Si, interstitial Nb atom, charge +1, spin 1, about C3v symmetry, nucleus: Si with 4 Si at 2.34 to 2.46 Å and 1 Nb at 2.81 Å, 2.81 Å from the atom with the most spin, mean of 3 alike / r²SCAN on HSE06 geometries (remark: sensitive to the k-mesh; the isotropic part lacks core polarization) / Si-29 contact hyperfine constant: -0.59 MHz / ²⁹Si dipolar hyperfine coupling T (A∥ = a_iso + 2T): -2.36 MHz
reaction Ta(N(CH3)2)2(NH3)* → Ta(N(CH3)2)(NH3)* + N(CH3)2* on N-terminated ε-TaN(10-11) / r²SCAN+rVV10//rev-vdW-DF2 (remark: this method puts whole depositions too far uphill) / surface reaction energy ΔE, each adsorbate in its own cell: -0.01 eV
gas-phase reaction SiI4 + HF → SiFI3 + HI / transition-state theory on r²SCAN-D4//PBE0-D3(BJ) (remark: not checked against measurements; the barrier from the reactants' complex may be much higher) / decadic logarithm of the rate per molecule (s⁻¹) at T = 200 °C with 100 Pa of the co-reactant: -8.4 / decadic logarithm of the rate per molecule (s⁻¹) at T = 300 °C with 100 Pa of the co-reactant: -6.2 / decadic logarithm of the rate per molecule (s⁻¹) at T = 400 °C with 100 Pa of the co-reactant: -4.7
CsHgBr3 (Pm-3m), r2SCAN structure / HSE06 (remark: without dispersion, so weakly bound layers or chains may lie too far apart; its Fermi surface is small, so slight doping could change this greatly) / average Fermi velocity: 5.08 ×10⁵ m/s